Computed values

| compound | system | functional | result |
|---|---|---|---|
| insertion reaction Ga(CH3)3 + GeH2 → Ga(GeH2CH3)(CH3)2 in the gas phase | - | ωB97X-D3(BJ) | bond length r(Ga–C) (reactant 1, reacting bond) 1.97 Å; MBO of the reacting Ga–C bond in reactant 1 1.03; atomic charge of Ga in the first reactant from Hirshfeld population analysis 0.52 e |
| first-order saddle point on the gas-phase protolysis pathway from Ga(C2H5)F2 + HF to GaF3 + C2H6 | along the singlet reaction coordinate | ωB97X-D3(BJ) | Ga···C separation in the bond undergoing cleavage 2.09 Å; Ga-C Mayer bond order (breaking bond) 0.68; H···F separation in the bond undergoing cleavage 1.18 Å; H-F Mayer bond order (breaking bond) 0.42; r(Ga–F) for the bond being formed 1.96 Å; Mayer bond order of the forming Ga-F bond 0.51 |